Computed values

compound  symmetry  functional  surface formation energy [J/m2]
(112) BaLa2Ir2H12Te surface  C2/m  DFT (r2SCAN)  0.52